harmonic transition-state theory on rev-vdW-DF2 predicts that the reaction AlH3(N(CH3)3)* → AlH3* + N(CH3)3* on Al-terminated θ-CuAl2(001) precovered with 2.2 hfac per nm² (1.83 nm² cell, hfac: hexafluoroacetylacetonate) (remark: this method missed its lab check on clean surfaces' barriers; the surface itself rearranges; the layer rearranges into a lower form than its reference; the layer has a lower arrangement that the search missed; counts from the reactant's rearranged layer; the search may have missed a lower arrangement of the layer; no saddle, and the path may rise further; may be too fast, as any rise to the separated fragments isn't counted) has a base-10 logarithm of the forward reaction rate constant in s⁻¹ at 200 °C of 5.3, a base-10 logarithm of the forward reaction rate constant in s⁻¹ at 300 °C of 7.0 and a base-10 logarithm of the forward reaction rate constant in s⁻¹ at 400 °C of 8.1.
LAK on r²SCAN geometries predicts that an In atom (bonded to 5 O at 2.05 to 2.24 Å) in non-crystalline In–Ga–Zn oxide with [In]:[Ga]:[Zn] = 3:1:1 (non-defective cell, melt-quench realization 8) (remark: such values missed their lab check, which had only other elements; a learned potential made the glass) has a ¹¹⁵In quadrupolar coupling constant C_Q of -243 MHz.